DFT results

RuRhCo2Al4 (Pmm2), +0.5% uniaxial strain along [001] by MACE-MPA-0 (machine-learned potential) → atomic volume 13 Å³ per atom
CdPbTe<sub>2</sub> (cadmium lead telluride) (No. 160) by PBEsol → crystal density 6.018 g/cm³, mean NN distance 2.884 angstrom, lattice constant a 4.601 angstrom, unit-cell parameter c 25.95 angstrom, mean bond length between the Pb site and its 4 nearest neighbours 3.134 angstrom